BEEF-vdW run on CoMgMn2 (space group No. 216) (remark: doubtful) finished: volume = 13 Å³/atom
PET-OMAD-S (machine-learned potential) run on As2BiLi12P (space group No. 44) finished: volume = 17 Å³/atom
r²SCAN run on KLiAgF6 (space group P-31c) finished: volume = 15 Å³/atom
TPSS run on AgO8P3 (space group No. 12) finished: volume = 13 Å³/atom